According to r2SCAN + transition-state theory with a kT/h prefactor, a regular Si-Si bond near the interface of SiO2 on relaxed Si0.5Ge0.5(001) (0.7 Å into the Si0.5Ge0.5 from interface 2, total charge +1, reaction: Si-H-Si → Si-Si + H on a nearby anion) (remark: one path at one site in one model; the products have a lower arrangement; not checked against measurements) has a log10 k_−1 (k_−1 in s⁻¹, reverse step, ZPE-corrected) at 125 °C of -1.5 and a log10 k_−1 (k_−1 in s⁻¹, reverse step, ZPE-corrected) at 400 °C of 4.6.
According to r2SCAN + transition-state theory with a kT/h prefactor, an As dangling bond (backed by one Al, one Ga and one In) near the interface of Al2O3 on As-terminated In0.5Ga0.5As(001) (1.1 Å into the In0.5Ga0.5As from interface 1, the upper As-terminated (001) face of In0.5Ga0.5As against Al2O3, total charge 0, reaction: As-H + H′2 → As-H′ + HH′) (remark: one path at one site in one model; an end point may not be fully relaxed; more than one step, with one saddle converged; the path dips below its end; not checked against measurements) has a log10 k_−1 (k_−1 in s⁻¹, reverse step, ZPE-corrected) at 125 °C of 5.4 and a log10 k_−1 (k_−1 in s⁻¹, reverse step, ZPE-corrected) at 400 °C of 8.7.
According to RPBE + transition-state theory with a kT/h prefactor, an undercoordinated In with one dangling bond, two bonds to P and one to O near the interface of Al2O3-capped, In-terminated InP(001) (0.4 Å into the InP from interface 2, the lower cation-terminated (001) face of InP against Al2O3, total charge 0, reaction: In-H → H in one of that atom's back bonds) (remark: one path at one site in one model; the bonds that change differ from those named; the products have a lower arrangement; not checked against measurements) has a log10 k_−1 (k_−1 in s⁻¹, reverse step, ZPE-corrected) at 125 °C of 2.1 and a log10 k_−1 (k_−1 in s⁻¹, reverse step, ZPE-corrected) at 400 °C of 6.7.
According to r2SCAN + transition-state theory with a kT/h prefactor, a silicon dangling bond back-bonded to three O atoms near the interface of nitrided SiO2 on Si0.75Ge0.25(110) strained to the Si lattice (6.1 Å into the amorphous SiO2 from interface 1, total charge 0, reaction: Si• + HF → Si-F + H) (remark: one path at one site in one model; the released atom ends up bonded, not free; not checked against measurements) has a log10 k_−1 (k_−1 in s⁻¹, reverse step, ZPE-corrected) at 125 °C of -18.9 and a log10 k_−1 (k_−1 in s⁻¹, reverse step, ZPE-corrected) at 400 °C of -5.7.
At the HISS + transition-state theory with a kT/h prefactor level, V_O near the Al2SiO5/GaN(0001) interface (2.4 Å into the amorphous Al2SiO5 from interface 1, the Ga face, (0001), of GaN against Al2SiO5, total charge +1, reaction: among the atoms of Si-H-Si, a step that breaks O-Al, O-Si, O-Al and Si-H and forms O-H, Al-O and Si-Si) (remark: one path at one site in one model; a more direct path may be much lower; the products have a lower arrangement; not checked against measurements) shows a log10 k_−1 (k_−1 in s⁻¹, reverse step, ZPE-corrected) at 125 °C of -11.6 and a log10 k_−1 (k_−1 in s⁻¹, reverse step, ZPE-corrected) at 400 °C of -1.3.
At the r2SCAN+rVV10 + transition-state theory with a kT/h prefactor level, a Si dangling bond backed by O_2Ge in the interface region of SiO2 on the Ge(001) substrate (1.1 Å into the amorphous SiO2 from interface 2, total charge 0, reaction: Si• + HCl → Si-Cl + H) (remark: one path at one site in one model; the products have a lower arrangement; not checked against measurements) shows a log10 k_−1 (k_−1 in s⁻¹, reverse step, ZPE-corrected) at 125 °C of 9.6 and a log10 k_−1 (k_−1 in s⁻¹, reverse step, ZPE-corrected) at 400 °C of 11.2.
At the RPBE + transition-state theory with a kT/h prefactor level, near-interface V_O, amorphous SiO2 on 1L MoS2 (8.0 Å into the amorphous SiO2 from interface 1, total charge 0, reaction: Si-Si + a free H atom → Si• + H-Si, or a bridge of H) (remark: one path at one site in one model; may include a change elsewhere in the stack; not checked against measurements) shows a log10 k_−1 (k_−1 in s⁻¹, reverse step, ZPE-corrected) at 125 °C of -10.5 and a log10 k_−1 (k_−1 in s⁻¹, reverse step, ZPE-corrected) at 400 °C of -0.7.
At the HSE06 + transition-state theory with a kT/h prefactor level, an unsaturated Ge bond with Ge_2Si back-bonds near the SiO2/Si0.25Ge0.75(001) interface, Si0.25Ge0.75 being strain-free (0.5 Å into the Si0.25Ge0.75 from interface 2, total charge 0, reaction: Ge-H + HF → Ge-F + H2) (remark: one path at one site in one model; the products have a lower arrangement; not checked against measurements) shows a log10 k_−1 (k_−1 in s⁻¹, reverse step, ZPE-corrected) at 125 °C of 0.0 and a log10 k_−1 (k_−1 in s⁻¹, reverse step, ZPE-corrected) at 400 °C of 5.5.